When MgCdZn2Te4 (P-4m2) is calculated with r2SCAN, the electron band mass is 0.13 m0.
When the magnesium cobalt chromium oxide MgCoCr$_{4}$O$_{8}$ (No. 216) is calculated with PBE+U, the maximum site-projected spin moment is 2.960 Bohr magnetons.
We ran LDA on CoNiCuAl intermetallic (No. 119) and found that its density of states within about 0.2 eV of the Fermi energy is 1.234 states/eV per atom, its average electron speed at the Fermi level is 1.777 10⁵ m/s, its near-E$_{F}$ spin polarization is -51.93 % and its maximum site-projected spin moment is 0.494 Bohr magnetons.
When the tungsten sulfide WS$_{3}$ (No. 221) (+4.5% (001) biaxial strain) is calculated with r2SCAN, the average in-plane stress (tensile positive) is 8.483 GPa.